dissociation of Ir(acac)2* into Ir(acac)* and acac* on the Ir(211) surface, acac: acetylacetonate
functional: rev-vdW-DF2
remark: this method puts whole depositions too far uphill
reaction energy with each species adsorbed separately: -0.45 eV

the gas-phase dissociative ionization e⁻ + CHF2CF2CHF2 → CHF2CF2CF2⁺ + H + 2 e⁻, parent molecule: 1,1,2,2,3,3-hexafluoropropane
functional: r²SCAN-D4//ωB97X-D3(BJ)
thermochemical reaction threshold ΔE(0 K): 13.03 eV

gaseous FeBr2, name: iron dibromide
functional: PBE0-D3(BJ)//ωB97X-D3(BJ)
remark: not checked against measurements
VIE: 9.76 eV
adiabatic IP: 9.67 eV
EA_v: 2.02 eV
AEA: 2.04 eV
vertical photodetachment energy of the anion: 2.09 eV

S-doped GaAs (F-43m, 6.25% of As sites substituted, 1.4×10²¹ cm⁻³), neutral dopants on a regular lattice, r2SCAN cell of the dopant-free crystal, SOC off
functional: LAK on r²SCAN geometries
remark: the same calculation in HSE06 missed its lab check
computed Δ(EC − EV) on doping for the host-like band edges: -0.125 eV

β-ZrF₄ (100) facet, reaction Zr* + 4 F* + THF(g) → Zr vacancy + ZrF4(THF)(g) at a top Zr atom (originally bonded to 6 F), in-plane supercell area: 1.54 nm2
functional: ωB97M-V//r²SCAN+rVV10
remark: not checked against measurements
ΔE_rxn per atom removed (overall reaction): 2.45 eV

bixbyite In₂O₃ (Ia-3, #206), H-O pair (Hᵢ–Oᵢ), charge 0, spin 1/2, about C1 symmetry, nucleus: In with 6 O at 2.17 to 2.24 Å, 2.64 Å from the atom with the most spin
functional: HSE06
remark: this charge is never the stable one; the isotropic part lacks core polarization
smallest-magnitude principal value of the ¹¹⁵In hyperfine tensor: -47.8 MHz
intermediate-magnitude principal value of the ¹¹⁵In hyperfine tensor: -48.3 MHz
¹¹⁵In hyperfine A-tensor eigenvalue with the largest absolute value: -53.7 MHz

Al(111) surface carrying 1.2 adsorbed sulfur atoms per nm², with no termination before adsorption, in-plane supercell area: 0.83 nm2
functional: r²SCAN+rVV10
remark: this method missed its lab check on level shifts
work function: 4.32 eV
work function change relative to the unmodified surface: 0.13 eV

monoclinic HfO₂ (P2₁/c, #14), B interstitial defect (Bᵢ), charge +2, spin 1/2, about C1 symmetry, nucleus: O with 4 Hf at 2.08 to 2.27 Å, 2.43 Å from the atom with the most spin
functional: PBEsol on HSE06 geometries
remark: this charge is never the stable one
¹⁷O isotropic hyperfine coupling constant: -27.9 MHz
b(¹⁷O) in A∥ = a + 2b: -7.24 MHz
¹⁷O quadrupole coupling constant: -1.20 MHz
net spin within the atom's Voronoi cell: 0.061 electrons

structurally distorted (100)-oriented cubic TaN with a bare surface, N atom (bonded to 2 C and Si, and to Ta of the surface) of intact adsorbed SiMe3(NMe2), adsorbate coverage of 0.65 per nm²
functional: r²SCAN ΔSCF on r²SCAN+rVV10 geometries
remark: not checked against measurements; the thin slab distorts; the surface is metastable, as it has a lower form; the slab is probably too thin, so it may be 0.4 eV off; at best metastable, as a reacted form is lower
initial-state N 1s binding-energy shift vs. N bound to 2 C and Si in gas-phase (dimethylamino)trimethylsilane, after adding the adsorbate-free substrate's work function: 2.48 eV

ZnInGaO₄ (R3m, #160), Ta atom occupying a Ga lattice site (TaGa), ordered structure, +2 charge state, defect concentration 1×10²⁰ cm⁻³, electron-phonon scattering neglected
functional: PBEsol (partly with r²SCAN force constants) + T-matrix and Boltzmann transport
remark: the same calculation in r2SCAN missed its lab check on dopants that give free carriers; the real, disordered material conducts heat much less well
mean rate of pure mass-difference scattering of phonons by defects at 0.5 THz: 0.016 ns⁻¹
mean rate of pure mass-difference scattering of phonons by defects at 1 THz: 0.29 ns⁻¹
mean rate of pure mass-difference scattering of phonons by defects at 1.5 THz: 1.9 ns⁻¹
mean rate of pure mass-difference scattering of phonons by defects at 2 THz: 7.8 ns⁻¹
mean rate of pure mass-difference scattering of phonons by defects at 3 THz: 22 ns⁻¹
mean rate of pure mass-difference scattering of phonons by defects at 4 THz: 41 ns⁻¹

orthorhombic antipolar Hf₀.₅Zr₀.₅O₂ (space group No. 61, Pbca) containing lanthanum on 6.25% of its cation sites and charge-balancing oxygen vacancies on 1.56% of its O sites, -2% biaxial strain relative to the polar phase's (001) plane, lowest-energy orientation for this phase, one Hf₁₅Zr₁₅La₂O₆₃ SQS cell
functional: LDA
remark: not checked against measurements
ΔE vs. polar Pca21 film: -38.1 meV per formula unit

reaction Si₂F₆⁺(g) → SiF₃SiF₂(g) + F⁺(g), parent molecule: hexafluorodisilane
functional: ωB97M-V//ωB97X-D3(BJ)
remark: not checked against measurements
D(0 K): 12.67 eV

bare alpha-Al₂O₃ (0001), C atom (bonded to 3 H and Si; C-Si 1.88 Å) of intact adsorbed SiMe2(NMe2)2, adsorbate coverage of 0.73 per nm²
functional: r²SCAN ΔSCF on r²SCAN+rVV10 geometries
remark: not checked against measurements; at best metastable, as a reacted form is lower
C 1s CLS (ref.: C bonded to 3 H and 1 Si in BDMADMS gas): 0.79 eV
C 1s BE shift (initial-state only, vs. C bound to 3 H and Si in (Me2N)2SiMe2 gas): 1.54 eV
final-state screening contribution to the C 1s core-level shift vs C bound to 3 H and one Si in gaseous bis(dimethylamino)dimethylsilane: -0.75 eV

wurtzite AlN (P63mc), C on N's site, charge +1, spin 1, about C1 symmetry
functional: DD-PBE0 on HSE06 geometries
net unpaired spin on all aluminum atoms combined: 0.21 electrons
net unpaired spin on all carbon atoms combined: 1.24 electrons
net unpaired spin on all nitrogen atoms combined: 0.55 electrons

amorphous InZnO_x (In/Zn = 5/1), In atom (with a share of the trapped electrons; neighbours O at 2.16, 2.18, 2.26, 2.33 and 2.62 Å; nearest metal In at 2.76 Å; 2.53 Å from the defect) at interstitial H (charge -1; as a hydroxyl; nearest metals In at 2.5 Å, In at 2.6 Å, In at 2.6 Å, In at 2.7 Å and In at 3.0 Å)
functional: r2SCAN
remark: a learned potential made the glass; it may ionize in a larger cell; metals trap two of the electrons, and in HSE06 such forms are almost never as stable as charge +1; includes a lasting rearrangement of the glass
increase in s-electron count within the atomic sphere relative to the same atom without the defect: 0.13

CH3C(CH3)O adsorbed on Si/Ti-terminated Ti5Si3(0001)
functional: detailed balance with unit sticking on rev-vdW-DF2
remark: this method missed its lab check on binding energies; the program warned about an electronic state
log₁₀ of the desorption rate coefficient in s⁻¹ at 200 °C: -10.3
log₁₀ of the desorption rate coefficient in s⁻¹ at 300 °C: -5.3
log₁₀ of the desorption rate coefficient in s⁻¹ at 400 °C: -1.9